Calculated properties

When YSc2GaN4 (P4mm) (on the lattice of YSc2InN4) is calculated with GW (G0W0@PBEsol), the calculated Eg^dir is 0.708 eV. We ran PBE+SOC on GaGe (I4̄m2, no. 119) and found that its ΔEf is 0.1 eV/atom.